{"formula": "unmodified ruthenium (0001)", "case": "ordered monolayer of the thiol C12H23F3S (R-SH → RS* + ½ H2, R = 12,12,12-trifluorododecyl)", "xc": "r2SCAN+rVV10 on rev-vdW-DF2 geometries", "remark": "not checked against measurements; a small difference, which magnifies errors", "reaction energy per added molecule (on going from 3.17 to 3.97 per nm², negative if favourable) [eV]": -2.9, "reaction energy per added molecule (on going from 3.97 to 4.54 per nm², negative if favourable) [eV]": -3.3}
{"formula": "a-Si3N4 surface bearing 4.3 NH2 groups and 4.3 NH groups per nm²", "case": "inhibitor layer of HCOOH (bound by HCOOH + NH2* → CHO2* + NH3), 1.16 nm² cell", "xc": "r2SCAN+rVV10", "remark": "this method missed its lab check on layers' densities and losses; one patch of a glass that a learned potential made; the slab has a lower form", "reaction energy per added molecule (from 0 to 0.9 per nm²) [eV]": -0.73, "reaction energy per added molecule (from 0.9 to 1.7 per nm²) [eV]": -0.51, "reaction energy per added molecule (from 1.7 to 2.6 per nm²) [eV]": -0.45, "reaction energy per added molecule (from 2.6 to 3.4 per nm²) [eV]": -0.37, "reaction energy per added molecule (from 3.4 to 4.3 per nm²) [eV]": -0.38}
{"formula": "bare Mo(110) slab", "case": "inhibitor layer of pyridine (bound by pyridine → C5H4N* + ½ H2), 1.54 nm² cell", "xc": "RPBE//r2SCAN+rVV10", "remark": "r2SCAN+rVV10 missed its lab check on layers' densities and losses", "reaction energy per added molecule (from 0 to 0.7 per nm²) [eV]": -0.76, "reaction energy per added molecule (from 0.7 to 1.3 per nm²) [eV]": -0.58, "reaction energy per added molecule (from 1.3 to 2 per nm²) [eV]": -0.71, "reaction energy per added molecule (from 2 to 2.6 per nm²) [eV]": -0.57, "reaction energy per added molecule (from 2.6 to 3.3 per nm²) [eV]": -0.21, "reaction energy per added molecule (from 3.3 to 3.9 per nm²) [eV]": -0.38}
{"formula": "bare α-Al2O3(0001)", "case": "ordered monolayer of the carboxylic acid C9H18O2 (R-COOH → RCOO* + H*, R = octyl, H* on a surface anion)", "xc": "BEEF-vdW on rev-vdW-DF2 geometries", "remark": "not checked against measurements; a small difference, which magnifies errors", "reaction energy per added molecule (on going from 2.56 to 3.41 per nm², negative if favourable) [eV]": -2.9, "reaction energy per added molecule (on going from 3.41 to 5.11 per nm², negative if favourable) [eV]": -1.7}
{"formula": "pristine m-HfO2(-111)", "case": "ordered monolayer of the carboxylic acid C13H26O2 (R-COOH → RCOO* + H*, R = dodecyl, H* on a surface anion)", "xc": "BEEF-vdW on rev-vdW-DF2 geometries", "remark": "not checked against measurements; a small difference, which magnifies errors", "reaction energy per added molecule (on going from 2.29 to 4.58 per nm², negative if favourable) [eV]": -1.6}
{"formula": "anatase-type TiO2 with a clean exposed (101) plane", "case": "ordered monolayer of the phosphonic acid C12H11O3P (R-PO(OH)2 → RPO3H* + H*, R = biphenyl-4-yl, H* on a surface anion)", "xc": "BEEF-vdW on rev-vdW-DF2 geometries", "remark": "not checked against measurements; a small difference, which magnifies errors", "reaction energy per added molecule (on going from 2.58 to 3.45 per nm², negative if favourable) [eV]": -2.5}
{"formula": "bare Cu(111) slab", "case": "inhibitor layer of trimethoxy(propyl)silane (bound by Si(nPr)(OMe)3 → SiC6H15O3* + ½ H2), 1.48 nm² cell", "xc": "r2SCAN+rVV10", "remark": "this method missed its lab check on layers' densities and losses; this layer may not form", "reaction energy per added molecule (from 0 to 0.7 per nm²) [eV]": -0.35, "reaction energy per added molecule (from 0.7 to 1.3 per nm²) [eV]": -0.28}
{"formula": "pristine C54-TiSi2(001)", "case": "inhibitor layer of 3-hexyne (bound by hexyne → C6H9* + H*), 1.57 nm² cell", "xc": "r2SCAN+rVV10", "remark": "this method missed its lab check on layers' densities and losses; the slab has a lower form", "reaction energy per added molecule (from 0 to 0.6 per nm²) [eV]": -2.65, "reaction energy per added molecule (from 0.6 to 1.3 per nm²) [eV]": -2.40, "reaction energy per added molecule (from 1.3 to 1.9 per nm²) [eV]": -2.23, "reaction energy per added molecule (from 1.9 to 2.6 per nm²) [eV]": -2.23, "reaction energy per added molecule (from 2.6 to 3.2 per nm²) [eV]": -0.39}
{"formula": "bare W(110) slab", "case": "inhibitor layer of pinacolborane (bound by HBpin → BC6H12O2* + ½ H2), 1.48 nm² cell", "xc": "RPBE//r2SCAN+rVV10", "remark": "r2SCAN+rVV10 missed its lab check on layers' densities and losses; its electronic state is in doubt; this form may be reached only by further steps", "reaction energy per added molecule (from 2.7 to 3.4 per nm²) [eV]": 6.40}
{"formula": "pristine m-ZrO2(-111)", "case": "ordered monolayer of the thiol C6H6S (R-SH → RS* + H*, R = phenyl, H* on a surface anion)", "xc": "BEEF-vdW on rev-vdW-DF2 geometries", "remark": "not checked against measurements; a small difference, which magnifies errors; at one density or more, protons moved, so the layer isn't quite the equation's product", "reaction energy per added molecule (on going from 2.25 to 4.51 per nm², negative if favourable) [eV]": -0.2}
{"formula": "unmodified cobalt (0001)", "case": "ordered monolayer of the alcohol C8H18O (R-OH → RO* + ½ H2, R = octyl)", "xc": "BEEF-vdW on rev-vdW-DF2 geometries", "remark": "not checked against measurements; a small difference, which magnifies errors", "reaction energy per added molecule (on going from 3.81 to 4.76 per nm², negative if favourable) [eV]": 0.0, "reaction energy per added molecule (on going from 4.76 to 5.44 per nm², negative if favourable) [eV]": 0.3}
{"formula": "methylated a-SiO2 slab modeling SiOCH, bearing 2.8 Si-CH3 groups and 1.4 OH groups per nm²", "case": "inhibitor layer of HCOOH (bound by HCOOH + OH* → CHO2* + H2O), 1.45 nm² cell", "xc": "r2SCAN+rVV10", "remark": "this method missed its lab check on layers' densities and losses; another form might fill its gaps; one patch of a glass that a learned potential made; the full layer is unfavourable at 200 °C and 100 Pa; the slab may have a lower form", "reaction energy per added molecule (from 0.7 to 1.4 per nm²) [eV]": 0.51}